Computed values

Q: What does DFT (PBEsol) give for a rutile cell of 8 TiO$_{2}$ formula units in which silicon replaces 1 of the titanium atoms ((101) film clamped to the lattice of MoO2, space group P1, the ideal rutile cell's axes, single domain at 0 K and fixed strain) (remark: the same calculation in r2SCAN+rVV10 missed its lab check; the cell is polar, so this may be a frozen ferroelectric's response; undoped rutile TiO2 comes out much too soft)?
A: The mean static dielectric constant ε$_{0}$ is 82.2, the out-of-plane static κ is 60.4, the static k-value in the a direction is 74.6, the static κ along the b axis is 87.3 and the static k value in the c direction is 84.7.

Q: What does DFT (r2SCAN) give for an O atom (bonded to 2 In and 2 Zn; 3.25 Å from the defect) at an O vacancy holding one H (charge +1; as H on metal; the missing O was bonded to 2 In and 2 Zn; nearest metals Zn at 2.0 Å, Zn at 2.1 Å, In at 2.1 Å, In at 2.4 Å and Zn at 3.4 Å) in In-Zn-O in the amorphous phase (In:Zn at. ratio 1:2) (remark: not checked against measurements; a learned potential made the glass; without the cell's charged background, about 0.2 eV higher per unit of positive charge; with the core hole its sign may differ)?
A: The initial-state chemical shift of the O 1s binding energy from its mean in the defect-free film is 0.49 eV and the change in the atom's initial-state O 1s binding energy on introducing the defect is 0.15 eV.

Q: What does r²SCAN+rVV10 give for GeH$_{4}$ adsorbed on the bare (111) facet of Ir (coverage 0.98 per nm², reacted: split into GeH (on Ir) and 3 × H (on Ir), 3 Ge-H bonds opened) (remark: this method missed its lab check)?
A: The energy of reactive adsorption from the gas phase, negative for exothermic adsorption is -3.53 eV.

Task: estimate the DFT (r2SCAN) result for an O atom (bonded to 2 In and 2 Zn; 3.42 Å from the defect) at an O vacancy (charge 0; the missing O was bonded to 4 In; nearest metals In at 1.7 Å, In at 1.9 Å, In at 2.1 Å, In at 2.6 Å and Zn at 3.2 Å) in amorphous multicomponent oxide with In, Ga and Zn cations in a mole ratio of 5:1:3 (remark: such values missed their lab check; a learned potential made the glass; it may ionize in a larger cell).
Answer: nuclear quadrupole coupling constant C_Q of ¹⁷O -2.56 MHz and η$_{Q}$ 0.53